First-principles data

With r²SCAN molecular dynamics, we obtain for the recoil ejection of AlF from the surface of fluorinated α-Al2O3(0001) slab, 5.1 F nm⁻² terminal and 5.1 F nm⁻² bridging (outward-normal kick to the whole AlF group incl. shared ligands, 5 Al-O and 2 F-Al bonds to the surface, Al 3.24 Å below the highest atom, 1.37 nm² cell, 0 K, one trajectory, 33.07 eV recoil, departing fragment = kicked atoms plus ligands that stayed on them, minus any that broke away) a kinetic energy of the departing fragment along the normal (at 4.61 fs) of 30.45 eV, a kinetic energy of the departing fragment along the normal (at 9.43 fs) of 26.65 eV, a kinetic energy of the departing fragment along the normal (at 13.72 fs) of 23.51 eV, a kinetic energy of the departing fragment along the normal (at 19.09 fs) of 20.14 eV, a kinetic energy of the departing fragment along the normal (at 24.79 fs) of 17.70 eV and a kinetic energy of the departing fragment along the normal (at 31.21 fs) of 15.16 eV.

Calculations on the recoil ejection of WO from the surface of initially adsorbate-free W(110) slab with O added at an areal density of 1.2 nm⁻² (outward-normal kick to the whole WO group incl. shared ligands, 10 W-W and 2 O-W bonds to the surface, W 1.16 Å below the highest atom, 0.85 nm² cell, 0 K, single trajectory at 11.56 eV recoil, departing fragment = kicked atoms plus ligands still attached, minus any that broke away) with r²SCAN molecular dynamics yield a kinetic energy of the departing fragment along the normal (at 192.46 fs) of 0.68 eV, a kinetic energy of the departing fragment along the normal (at 267.45 fs) of 0.23 eV and a kinetic energy of the departing fragment along the normal (at 366.45 fs) of 0.27 eV.

Calculations on the recoil ejection of Cl from the surface of initially adsorbate-free Al(111) slab with Cl added at an areal density of 14.5 nm⁻² (kick along the outward normal to the Cl atom, which has 1 Cl-Al bond to the surface and is outermost, 0.83 nm² cell at 0 K, one trajectory after a recoil of 4.307 eV, the departing fragment being the kicked atoms with any ligands that hung on them, less any that have broken away) with r²SCAN molecular dynamics yield a kinetic energy of the departing fragment along the normal (at 10.69 fs) of 3.57 eV, a kinetic energy of the departing fragment along the normal (at 23.99 fs) of 2.19 eV, a kinetic energy of the departing fragment along the normal (at 41.52 fs) of 0.79 eV, a kinetic energy of the departing fragment along the normal (at 165.02 fs) of 0.26 eV, a kinetic energy of the departing fragment along the normal (at 212.95 fs) of 0.88 eV and a kinetic energy of the departing fragment along the normal (at 229.14 fs) of 1.54 eV.